According to MACE-MPA-0 (machine-learned potential), monoclinic ordered Ga₀.₄Al₀.₆P (010) [Cm] (film thickness 5.8 Å) has a surface energy of 0.8 J/m^2.
At the PBEsol level, orthorhombic cadmium stannate (010) (film thickness 5.0 Å) shows a surface energy of 0.9 J/m^2.
According to rigid-ion Morse (force field), θ-alumina (100) (film thickness 5.7 Å) has a surface energy of 1.7 J/m^2. In the lab, Al2O3 (phase not stated) shows a mean surface energy of 0.905 J/m² (face).
According to PBEsol, rhombohedral MoSiC₂ (112̄0) [R3m] (film thickness 6.2 Å) (remark: doubtful: it includes the strain energy of another functional's geometry) has a surface energy of 2.2 J/m^2.
At the rigid-ion Morse (force field) level, the (101) surface of ZrO2 [P42/nmc] (11.8 Å film) (remark: doubtful) shows a surface energy of 1.6 J/m^2. Measurements on ZrO2 (tetragonal, P42/nmc) find a mean surface energy of 0.9 J/m² (nanostructure, surface enthalpy, nanocrystalline samples, area from XRD crystallite size, oxide melt solution calorimetry).
According to PBEsol, cubic indium (001) [Fm3̄m] (film thickness 12.0 Å) (remark: doubtful: it includes the strain energy of another functional's geometry) has a surface energy of 0.5 J/m^2. When In (I4/mmm) is measured, the mean surface energy is 0.63 J/m² (generally measured just below melting point).
According to MACE-MPA-0 (machine-learned potential), the (11-20) surface of LaErO3 [P3m1] (3.8 Å film) has a surface energy of 0.9 J/m^2.
At the WC level, L12 MgAg₃ (111) [Pm3̄m] (film thickness 7.1 Å) (remark: doubtful: it includes the strain energy of another functional's geometry) shows a surface energy of 1.0 J/m^2.
At the PET-MAD-S 1.6 (machine-learned potential) level, the (110) surface of zinc-blende ZnS [F-43m] (11.4 Å film) shows a surface energy of 0.5 J/m^2.
According to PBEsol, orthorhombic tantalum pentoxide (010) [Pmmn] (film thickness 19.5 Å) has a surface energy of 0.7 J/m^2.
According to PBEsol, the (010) surface of TiVSi4 [Amm2] (3.5 Å film) (remark: doubtful: it includes the strain energy of another functional's geometry) has a surface energy of 2.4 J/m^2.
According to PET-OMat-S (machine-learned potential), the (100) surface of MnP-type NiSi [Pnma] (5.1 Å film) has a surface energy of 2.0 J/m^2.
According to PBE, rutile vanadium dioxide (100) [P4₂/mnm] (film thickness 6.9 Å) has a surface energy of 0.5 J/m^2.
At the RPBE level, the (11-20) surface of GaAlN2 [P3m1] (4.7 Å film) (remark: doubtful: it includes the strain energy of another functional's geometry) shows a surface energy of 1.9 J/m^2.
According to PBE+D3, cubic copper (111) [Fm3̄m] (film thickness 4.1 Å) (remark: doubtful: it includes the strain energy of another functional's geometry) has a surface energy of 2.1 J/m^2. In the lab, Cu (Fm-3m) shows a mean surface energy of 1.7 J/m² (approximate, solid-vapour).
According to optB86b-vdW, C54-titanium disilicide (010) (film thickness 10.2 Å) (remark: doubtful: it includes the strain energy of another functional's geometry) has a surface energy of 2.2 J/m^2.
At the r2SCAN+rVV10 level, the (110) surface of TiTaSi4 [F222] (6.2 Å film) (remark: doubtful: it includes the strain energy of another functional's geometry) shows a surface energy of 2.8 J/m^2.
According to r2SCAN, hexagonal tungsten trioxide (112̄0) [P6/mmm] (film thickness 12.4 Å) has a surface energy of 1.3 J/m^2.
According to PBE, the (010) surface of Pt2SSe2Te [Cm] (5.7 Å film) (remark: doubtful: it includes the strain energy of another functional's geometry) has a surface energy of 0.8 J/m^2.
At the PBEsol level, monoclinic ordered In₀.₄Ga₀.₆As (010) [Cm] (film thickness 4.1 Å) shows a surface energy of 0.5 J/m^2.
At the PBEsol level, orthorhombic indium(I) bromide (010) [Cmcm] (film thickness 12.1 Å) shows a surface energy of 0.1 J/m^2.
At the PBE level, the (10-10) surface of hcp Co [P63/mmc] (12.8 Å film) (remark: doubtful: it includes the strain energy of another functional's geometry) shows a surface energy of 2.2 J/m^2. As measured, Co (β (HCP), P63/mmc) has a mean surface energy of 2.1 J/m².
According to PET-OMat-S (machine-learned potential), tetragonal ZnBi₂O₆ (001) [P4₂/mnm] (film thickness 5.0 Å) has a surface energy of 1.5 J/m^2.
According to PET-MAD-S 1.6 (machine-learned potential), WC-type niobium nitride (112̄0) (film thickness 7.3 Å) has a surface energy of 3.3 J/m^2.
According to PET-OMat-S (machine-learned potential), alpha-zinc chloride (110) (film thickness 9.7 Å) has a surface energy of 0.2 J/m^2.
According to PBE, the (11-20) surface of wurtzite InAs [P63mc] (6.6 Å film) has a surface energy of 0.4 J/m^2. In the lab, InAs (F-43m) shows a surface energy of 0.43 J/m² (single crystal, (110) face, indentation).
At the r2SCAN level, trigonal Mg₂SnS₃ (101̄0) [P3̄m1] (film thickness 9.8 Å) shows a surface energy of 0.7 J/m^2.
According to PET-OMat-S (machine-learned potential), the (11-20) surface of HfTiVN3 [P3m1] (6.1 Å film) has a surface energy of 2.3 J/m^2.
According to PBEsol, the (010) surface of marcasite-type FeP2 [Pnnm] (16.8 Å film) (remark: doubtful) has a surface energy of 2.1 J/m^2.
At the LDA level, trigonal TiMoN₂ (101̄0) [P3̄m1] (film thickness 12.2 Å) shows a surface energy of 2.5 J/m^2.
At the PBEsol level, orthorhombic ordered Hf₀.₅Ti₀.₅B (100) [Pmn2₁] (film thickness 9.4 Å) shows a surface energy of 3.2 J/m^2.
At the EAM (force field) level, tetragonal Co₃Ag (100) [I4/mmm] (film thickness 3.7 Å) shows a surface energy of 1.6 J/m^2.